First-principles data

Crystal & Symmetry & System & Functional & Result \\
\hline
HgCuSBr & Pmma, orthorhombic & - & r2SCAN+D4 & density-of-states mass of the electrons 0.32 mₑ; electrons' least distance to the next band, among the states near their edge 0.64 eV; electron mass in the lightest direction 0.25 mₑ; electron mass in the heaviest direction 0.47 mₑ; electrons' distance to the next band at their edge 0.78 eV; density-of-states mass of the holes 3.28 mₑ \\
Rh$_{3}$YC & Pm$\bar{3}$m, cubic & (110) face & r2SCAN & surface energy 2.01 J/m² \\
GaPtY & Pnma, orthorhombic & - & r2SCAN & net magnetic moment 0.00 μB per atom \\
TiVB2P & R3m & - & r2SCAN & density 4.76 g/cm³; cohesive energy 5.87 eV/atom; states at Fermi level 0.234 per eV per atom \\
Ga$_{2}$AgLi & Fm$\bar{3}$m, cubic & - & r2SCAN & net magnetic moment 0.00 μB per atom \\
FeNi$_{3}$Li$_{4}$O$_{8}$ & R$\bar{3}$m, rhombohedral & - & r2SCAN+U & formation energy -1.59 eV per atom \\
NbKN$_{2}$ & P4$_{1}$2$_{1}$2, tetragonal & - & r2SCAN & formation energy -1.00 eV per atom \\
Cr$_{3}$Sc$_{2}$Si$_{4}$ & Pnma, orthorhombic & - & r2SCAN & formation energy -0.52 eV per atom \\
Os$_{2}$CsB$_{2}$ & I4/mmm, tetragonal & wavelength: 633, thickness: 10 & r2SCAN & least plasma energy over polarisations 0.24 eV; ratio of the second-greatest to the greatest of the three principal plasma energies 1; width of the clear window above the lowest plasmon 0.00 eV; reflectance at 633 nm 25 %; plasmonic quality −ε1/ε2 at 633 nm 0.00; lightness L* 60 \\
Li$_{3}$Br$_{2}$Cl & P$\bar{3}$m1, trigonal & - & r2SCAN & calculated least direct gap 5.91 eV \\
Rh$_{2}$LiGe & Fm$\bar{3}$m, cubic & - & r2SCAN & density 9.42 g/cm³; energy above competing phases -200 meV/atom; cohesive energy 4.76 eV/atom; states at Fermi level 0.25 per eV per atom \\
CuTe (cupric telluride) & P$\bar{3}$m1, trigonal & - & r2SCAN+rVV10 & calculated band gap 0.00 eV \\